{"compound": "Mo2SSeTe2", "space_group": "P3m1", "system": "neutral Mo-on-Te antisite (site 1 of 2), 24-atom cell", "method": "HSE06@PBE", "theoretical widest band gap in the vicinity of the Fermi level [eV]": 0.435, "theoretical energy separation between the highest filled and lowest empty states [eV]": 0.435, "total magnetization of the cell [μ_B]": 2, "largest single-site spin moment (m_max) [μ_B]": 1.209}
{"compound": "PbMgSSe", "space_group": "R3m", "system": "(11-20)-oriented surface, 8.0 Å thick layer", "method": "DFT-PBEsol", "theoretical smallest direct gap [eV]": 1.835}
{"compound": "MoTaTe4", "space_group": "P-6m2", "method": "DFT-PBEsol", "electronic density of states near the Fermi level (within about 0.4 eV) [states/eV per atom]": 0.438}
{"compound": "YScInN3", "space_group": "I4mm", "method": "DFT-r2SCAN", "reciprocal of the direction-averaged inverse hole effective mass [m_0]": 0.404}
{"compound": "ε-Fe3Ge", "system": "(0001)-oriented surface, 8.3 Å thick layer", "method": "DFT (LDA)", "electronic density of states near the Fermi level (within about 0.2 eV) [states/eV per atom]": 1.036, "spin polarization around the Fermi energy [%]": -17.38, "largest single-site spin moment (m_max) [μ_B]": 2.101}
{"compound": "MoSi3C4", "space_group": "Cm", "method": "DFT-PBEsol", "electronic density of states near the Fermi level (within about 0.4 eV) [states/eV per atom]": 0.241}
{"compound": "ordered Mg0.5Hg0.5Te", "space_group": "R3m", "method": "DFT-r2SCAN", "unit cell dimension a [Å]": 4.624, "unit-cell parameter c [Å]": 22.43}
{"compound": "VWCo2Si2", "space_group": "Pmc21", "method": "DFT-PBEsol", "electronic density of states near the Fermi level (within about 0.4 eV) [states/eV per atom]": 0.682, "VRH shear modulus G [GPa]": 131.2, "E_VRH [GPa]": 336.4, "Poisson's ratio (Hill)": 0.282, "longitudinal wave speed cL in a polycrystal [km s⁻¹]": 6.760, "aggregate shear-wave velocity VS [km s⁻¹]": 3.726}
{"compound": "Cd3SSe2", "space_group": "P-3m1", "system": "(11-20)-oriented surface, 3.9 Å thick layer", "method": "DFT-PBEsol", "surface energy σ [J m-2]": 0.42}
{"compound": "zinc blende CdO", "system": "(110)-oriented surface, 3.5 Å thick layer", "method": "DFT (LDA)", "valence band maximum below the vacuum level [eV]": 6.07}
{"compound": "Ru2CuAl", "space_group": "Pmn21", "system": "(100)-oriented surface, 4.3 Å thick layer", "method": "DFT-PBEsol", "mean NN distance [Å]": 2.488, "film thickness measured between the outermost atomic centers [Å]": 2.457, "minimum nearest-neighbour distance [Å]": 2.408}
{"compound": "LuTaO4", "space_group": "Pc", "system": "(010)-oriented surface, 5.0 Å thick layer", "method": "DFT (LDA)", "electron affinity (EA) [eV]": 3.80}